Simulation summary

With PBEsol, we obtain for zinc metagermanate (ZnGeO₃) [Pnma] a lowest photon energy hν with α ≥ 10 μm⁻¹ of 3.654 eV, a reflectance R at λ = 589 nm of 15.81 %, a n at 589 nm of 2.320, an extinction coefficient κ (λ = 589 nm) of 0.006, a n at 193 nm of 2.382 and an extinction coefficient κ (λ = 193 nm) of 0.741.

Calculations on CdO₄Zn₃ [R3̄m] ((0001) in-plane biaxial strain of +1%) with HSE06 yield a lowest photon energy hν with α ≥ 10 μm⁻¹ of 3.618 eV, a reflectance R at λ = 589 nm of 13.86 %, a n at 589 nm of 2.186, an extinction coefficient κ (λ = 589 nm) of 0.001, a n at 193 nm of 2.217 and an extinction coefficient κ (λ = 193 nm) of 0.679.

With rev-vdW-DF2, we obtain for elemental nitrogen (N) [P6₃/mmc] (external pressure of 1.5 GPa) a lowest photon energy hν with α ≥ 10 μm⁻¹ of 7.221 eV, a reflectance R at λ = 589 nm of 4.062 %, a n at 589 nm of 1.505, an extinction coefficient κ (λ = 589 nm) of 0.000, a n at 193 nm of 1.743 and an extinction coefficient κ (λ = 193 nm) of 0.002. Experiment gives N2 (solid) at ambient pressure a refractive index of 1.22 (at 488 nm, 60 K).

With HSE06, we obtain for CaPb4S5 [I4/m] a lowest photon energy hν with α ≥ 10 μm⁻¹ of 2.333 eV, a reflectance R at λ = 589 nm of 32.49 %, a n at 589 nm of 3.647, an extinction coefficient κ (λ = 589 nm) of 0.126, a n at 193 nm of 1.438 and an extinction coefficient κ (λ = 193 nm) of 1.875.

With PBEsol, we obtain for Hg₂MgS₃ [Cc] a lowest photon energy hν with α ≥ 10 μm⁻¹ of 2.158 eV, a reflectance R at λ = 589 nm of 25.83 %, a n at 589 nm of 2.995, an extinction coefficient κ (λ = 589 nm) of 0.438, a n at 193 nm of 2.316 and an extinction coefficient κ (λ = 193 nm) of 1.456.

Calculations on La2S2Te [I4/mmm] with HSE06 yield a lowest photon energy hν with α ≥ 10 μm⁻¹ of 2.692 eV, a reflectance R at λ = 589 nm of 27.19 %, a n at 589 nm of 3.176, an extinction coefficient κ (λ = 589 nm) of 0.095, a n at 193 nm of 1.798 and an extinction coefficient κ (λ = 193 nm) of 1.743.

With MN12-SX, we obtain for Cl₂I₂K₂Mg [I4/mmm] (external pressure of 1 GPa) a lowest photon energy hν with α ≥ 10 μm⁻¹ of 6.213 eV, a reflectance R at λ = 589 nm of 8.265 %, a n at 589 nm of 1.807, an extinction coefficient κ (λ = 589 nm) of 0.000, a n at 193 nm of 2.425 and an extinction coefficient κ (λ = 193 nm) of 0.192.

Calculations on Sn3GeTe4 [P2/c] (+1.5% uniaxial strain along [001]) with HSE06 yield a lowest photon energy hν with α ≥ 10 μm⁻¹ of 0.944 eV, a reflectance R at λ = 589 nm of 72.20 %, a n at 589 nm of 4.271, an extinction coefficient κ (λ = 589 nm) of 5.802, a n at 193 nm of 1.370 and an extinction coefficient κ (λ = 193 nm) of 1.649.

With PBE0, we obtain for CuAu-ordered copper indium disulfide ((001) in-plane biaxial strain of -1.6%) a lowest photon energy hν with α ≥ 10 μm⁻¹ of 2.634 eV, a reflectance R at λ = 589 nm of 22.71 %, a n at 589 nm of 2.778, an extinction coefficient κ (λ = 589 nm) of 0.323, a n at 193 nm of 2.465 and an extinction coefficient κ (λ = 193 nm) of 1.459. Experiment gives unstrained CuInS2 (chalcopyrite, I-42d) a refractive index of 2.6.

With PBEsol, we obtain for antifluorite potassium hexachlororhenate(IV) (remark: not the ground state) a lowest photon energy hν with α ≥ 10 μm⁻¹ of 2.790 eV, a reflectance R at λ = 589 nm of 14.37 %, a n at 589 nm of 2.221, an extinction coefficient κ (λ = 589 nm) of 0.000, a n at 193 nm of 1.957 and an extinction coefficient κ (λ = 193 nm) of 0.576.

With evGW@r²SCAN, we obtain for gold trichloride (AuCl₃) [P2₁/c] (strained +3% in shear between [001] and [010]) a lowest photon energy hν with α ≥ 10 μm⁻¹ of 4.260 eV, a reflectance R at λ = 589 nm of 12.09 %, a n at 589 nm of 2.066, an extinction coefficient κ (λ = 589 nm) of 0.000, a n at 193 nm of 2.856 and an extinction coefficient κ (λ = 193 nm) of 0.904.

With evGW0@r²SCAN, we obtain for CuAl3In2Se8 [P-4] (remark: doubtful: the result may have an error that comes from the set-up or the analysis) a lowest photon energy hν with α ≥ 10 μm⁻¹ of 3.232 eV.